Simulation summary

compound, case, functional, remark, result
amorphous In-Ga-Zn oxide (In:Ga:Zn = 4:2:3), "In atom (neighbours O at 2.06, 2.09, 2.09 and 2.13 Å; nearest metal Zn at 3.20 Å; 2.48 Å from the defect) at an O vacancy (charge +2; the missing O was bonded to 1 In, 1 Ga and 1 Zn; nearest metals Zn at 2.1 Å, Ga at 2.4 Å, In at 2.5 Å, In at 3.0 Å and Zn at 3.0 Å)", LAK on r²SCAN geometries, "such values missed their lab check, which had only other elements; a learned potential made the glass", QCC C_Q for In-115 164 MHz; electric-field-gradient (EFG) asymmetry η 0.55
non-crystalline In–Ga–Zn oxide with [In]:[Ga]:[Zn] = 3:2:1, "In atom (neighbours O at 2.12, 2.12, 2.14, 2.14 and 2.16 Å; nearest metal Zn at 3.07 Å; 2.2 Å from the defect) at an O vacancy (charge +2; the missing O was bonded to 2 In and 1 Ga; nearest metals In at 2.2 Å, Ga at 2.3 Å, In at 2.6 Å, In at 3.0 Å and Ga at 3.4 Å)", LAK on r²SCAN geometries, "such values missed their lab check, which had only other elements; a learned potential made the glass", QCC C_Q for In-115 256 MHz; electric-field-gradient (EFG) asymmetry η 0.56
amorphous InGaZnO4, "In atom (bonded to 5 O; to 6 O without the defect; 2.48 Å from the defect) at an O vacancy (charge +2; the missing O was bonded to 1 In, 1 Ga and 1 Zn; nearest metals Zn at 2.0 Å, Ga at 2.3 Å, In at 2.5 Å, Ga at 3.1 Å and Ga at 3.3 Å)", r²SCAN, "such values missed their lab check, which had only other elements; a learned potential made the glass", QCC C_Q for In-115 335 MHz; electric-field-gradient (EFG) asymmetry η 0.65
non-crystalline In–Ga–Zn oxide with [In]:[Ga]:[Zn] = 5:1:6, "In atom (bonded to 5 O at 2.08 to 2.27 Å), defect-free quenched configuration #3", r²SCAN, "such values missed their lab check, which had only other elements; a learned potential made the glass", QCC C_Q for In-115 267 MHz; electric-field-gradient (EFG) asymmetry η 0.21
non-crystalline In–Ga–Zn oxide with [In]:[Ga]:[Zn] = 3:1:2, "In atom (bonded to 6 O at 2.13 to 2.28 Å), defect-free quenched configuration #7", r²SCAN with semicore states, "such values missed their lab check, which had only other elements; a learned potential made the glass", QCC C_Q for In-115 79 MHz
non-crystalline In–Ga–Zn oxide with [In]:[Ga]:[Zn] = 2:1:2, "In atom (bonded to 6 O; 2.76 Å from the defect) at interstitial H (charge +1; as a hydroxyl; nearest metals Ga at 2.3 Å, Ga at 2.3 Å, Zn at 2.7 Å, In at 2.8 Å and Zn at 3.0 Å)", LAK on r²SCAN geometries, "such values missed their lab check, which had only other elements; a learned potential made the glass", QCC C_Q for In-115 -78 MHz
non-crystalline In–Ga–Zn oxide with [In]:[Ga]:[Zn] = 1:3:2, "In atom (bonded to 5 O; 2.27 Å from the defect) at an O vacancy (charge +2; the missing O was bonded to 1 In and 2 Ga; nearest metals Ga at 2.3 Å, In at 2.3 Å, Ga at 2.8 Å, Ga at 3.2 Å and Ga at 3.2 Å)", HSE06 on r²SCAN geometries, "such values missed their lab check, which had only other elements; a learned potential made the glass", QCC C_Q for In-115 -170 MHz
a-In2O3, "In atom (bonded to 4 O; to 5 O without the defect; 2.75 Å from the defect) at an O vacancy holding two H (charge +2; as one H on metal and a hydroxyl; the missing O was bonded to 4 In; nearest metals In at 2.0 Å, In at 2.1 Å, In at 2.7 Å, In at 2.8 Å and In at 3.8 Å)", r²SCAN, "such values missed their lab check, which had only other elements; a learned potential made the glass", QCC C_Q for In-115 255 MHz; electric-field-gradient (EFG) asymmetry η 0.89
non-crystalline In-Zn oxide of metal composition In:Zn = 2:1, "In atom (bonded to 4 O; to 5 O without the defect; 2.15 Å from the defect) at an O vacancy (charge 0; the missing O was bonded to 3 In and 1 Zn; nearest metals In at 1.7 Å, Zn at 1.8 Å, In at 2.2 Å, In at 3.0 Å and In at 3.3 Å)", r²SCAN, "such values missed their lab check, which had only other elements; a learned potential made the glass; it may ionize in a larger cell", QCC C_Q for In-115 217 MHz; electric-field-gradient (EFG) asymmetry η 0.13
amorphous In-Ga-Zn oxide (In:Ga:Zn = 4:1:1), "In atom (bonded to 6 O at 2.15 to 2.25 Å), defect-free, quenched sample 4", HSE06 on r²SCAN geometries, "such values missed their lab check, which had only other elements; a learned potential made the glass", QCC C_Q for In-115 -152 MHz
non-crystalline In–Ga–Zn oxide with [In]:[Ga]:[Zn] = 2:2:1, "In atom (bonded to 5 O; to 6 O without the defect; 3.70 Å from the defect) at interstitial H (charge +1; as a hydroxyl; nearest metals Ga at 2.4 Å, In at 2.5 Å, Ga at 2.7 Å, Ga at 2.8 Å and In at 3.2 Å)", HSE06 on r²SCAN geometries, "such values missed their lab check, which had only other elements; a learned potential made the glass", QCC C_Q for In-115 -225 MHz
non-crystalline In–Ga–Zn oxide with [In]:[Ga]:[Zn] = 5:1:3, "In atom (bonded to 5 O at 2.11 to 2.29 Å), defect-free quenched configuration #4", LAK on r²SCAN geometries, "such values missed their lab check, which had only other elements; a learned potential made the glass", QCC C_Q for In-115 -171 MHz
amorphous In-Ga-Zn oxide (In:Ga:Zn = 3:1:1), "In atom (neighbours O at 2.03, 2.04, 2.08 and 2.12 Å; nearest metal In at 3.22 Å; 2.35 Å from the defect) at an O vacancy (charge +2; the missing O was bonded to 4 In; nearest metals In at 2.4 Å, Ga at 2.4 Å, In at 2.6 Å, In at 2.7 Å and In at 2.7 Å)", r²SCAN, "such values missed their lab check, which had only other elements; a learned potential made the glass; the structure isn't a minimum in HSE06; the sign means little, as η is near 1", QCC C_Q for In-115 269 MHz; electric-field-gradient (EFG) asymmetry η 0.97
non-crystalline In–Ga–Zn oxide with [In]:[Ga]:[Zn] = 2:1:1, "In atom (bonded to 6 O; 2.91 Å from the defect) at interstitial H (charge +1; as a hydroxyl; nearest metals Zn at 2.4 Å, In at 2.6 Å, Zn at 2.6 Å, Ga at 2.7 Å and In at 2.8 Å)", HSE06 on r²SCAN geometries, "such values missed their lab check, which had only other elements; a learned potential made the glass; includes a lasting rearrangement of the glass", QCC C_Q for In-115 266 MHz
amorphous In-Ga oxide (In:Ga = 3:1), "In atom (bonded to 5 O; 3.42 Å from the defect) at an O vacancy holding one H (charge +1; as H on metal; the missing O was bonded to 4 In; nearest metals In at 2.0 Å, In at 2.4 Å, In at 2.5 Å, In at 2.6 Å and In at 3.2 Å)", LAK on r²SCAN geometries, "such values missed their lab check, which had only other elements; a learned potential made the glass", QCC C_Q for In-115 278 MHz
non-crystalline In-Zn oxide of metal composition In:Zn = 1:1, "In atom (bonded to 5 O; 3.96 Å from the defect) at interstitial H (charge +1; as a hydroxyl; nearest metals In at 2.3 Å, Zn at 2.5 Å, In at 2.6 Å, In at 2.6 Å and In at 2.9 Å)", LAK on r²SCAN geometries, "such values missed their lab check, which had only other elements; a learned potential made the glass", QCC C_Q for In-115 175 MHz